DFT results

We ran SevenNet-0 (machine-learned potential) on Ca₂Bi₂O₇ [C2/m] and found that its formation energy is -1.63 eV/atom. When KGdRu₂O₆ [P4/mmm] is calculated with PBEsol, the formation energy is -1.76 eV/atom. We ran r²SCAN-L on MnFe5CoNi [Immm] (remark: doubtful: it includes the strain energy of another functional's geometry) and found that its formation energy is 0.03 eV/atom. We ran RPA@r²SCAN on Ti3AuIn2 [P4/mmm] and found that its formation energy is -0.26 eV/atom. We ran MACE-MPA-0 (machine-learned potential) on VMoMnGe [F4̄3m] (remark: not the ground state) and found that its formation energy is -0.10 eV/atom. We ran MS2 on HfTaNbN₃ [P3m1] and found that its formation energy is -1.24 eV/atom. We ran r2SCAN on KIn₃P₂Te₂ [P4̄m2] and found that its formation energy is -0.54 eV/atom. When Y₃RuTl₃Ge₂ [P6̄2m] is calculated with HSE06, the formation energy is -0.53 eV/atom. When InAlB2N4 [I-42m] is calculated with MACE-MPA-0 (machine-learned potential), the formation energy is -0.44 eV/atom. We ran WC on AgSnBi₂Te₄ [P2/m] (remark: doubtful: it includes the strain energy of another functional's geometry) and found that its formation energy is -0.14 eV/atom. We ran MACE-MPA-0 (machine-learned potential) on Zr₂PdCu₃Al₂ [P3m1] and found that its formation energy is -0.46 eV/atom. When FeGa2Al6 [P-62m] is calculated with mBEEF, the formation energy is -0.12 eV/atom.